First-principles data

Within r2SCAN, ScZr2Cu (P4mm) is found to have an avg. Bader charge (Sc) of 1.24 e, an avg. Bader charge (Zr) of 0.17 e and an avg. Bader charge (Cu) of -1.46 e.